At the r2SCAN+rVV10 level, RbPbAs (P3m1) shows an electron DOS mass mde of 0.31 m0, a Nc at 300 K of 4.3e+18 cm^-3, a gap to the next-higher conduction band of 2.29 eV, an effective mass (holes) of 0.46 m0, an effective hole mass for density of states calculations of 1.6 m0 and an effective valence band density of states (300 K) of 4.9e+19 cm^-3.

At the r2SCAN meta-GGA level, η-Mo4Ni2C shows a DOS at the Fermi level of 0.66 per eV per atom.

According to r2SCAN meta-GGA, TaV5 (P6_3/mmc, hexagonal) has a computed bandgap energy of 0.00 eV.

According to r2SCAN meta-GGA, Sr3Au4Al4 (I-43m, cubic) has a ΔHf of -0.69 eV/atom.